Simulation summary

Q: What does GGA-PBE give for Mo substituting for W in tetragonal WSi2 (I4/mmm) (under -2.4% of biaxial strain in the (001) plane, 1 in 9)?
A: The substitution energy is -0.52 eV.

Task: estimate the r2SCAN meta-GGA result for a neutral niobium antisite on the aluminum site in AlNbO<sub>4</sub> (Pnc2, orthorhombic) (48-atom cell).
Answer: calculated largest spacing between adjacent energy levels near the Fermi level 3.108 eV and calculated highest occupied to lowest unoccupied eigenvalue gap 0.099 eV

Q: What does GGA-PBEsol give for ordered NiGe<sub>0.5</sub>Si<sub>0.5</sub> (Pmc2<sub>1</sub>, orthorhombic)?
A: The heat of formation is -0.45 eV atom⁻¹.

Q: What does r2SCAN meta-GGA give for a neutral C interstitial in Si4Ge3C (P-43m) (32-atom cell, from the pure elements) (remark: doubtful: it includes the strain energy of another functional's geometry)?
A: The formation energy E<sub>f</sub> is 1.97 eV.

Task: estimate the GGA-PBEsol result for layered LiMoO<sub>2</sub>(11-20) (R-3m, rhombohedral) (6.9 Å film).
Answer: surface formation energy 1.88 J/m2

Q: What does GGA-PBEsol give for YSc3In2P2N4 (C2/m)?
A: The mean atomic volume is 14.9 Å³/atom.

Q: What does revPBE+D3(BJ) give for SrCu<sub>2</sub>Ga(11-20) (R-3m, rhombohedral) (8.5 Å film)?
A: The electronic density of states near the Fermi level (within about 0.2 eV) is 0.665 states/eV per atom.

Q: What does GGA-PBE give for a substitutional aluminum impurity at the cadmium site (site 5 of 6) in Cd<sub>3</sub>S<sub>2</sub>Se (P3m1, trigonal) (1 in 18)?
A: The unit cell dimension a is 4.245 Å, the cell parameter along the c axis is 20.77 Å, the average distance from the dopant site to its 4 nearest neighbors is 2.444 Å and the relative change in volume per atom is -0.276 %.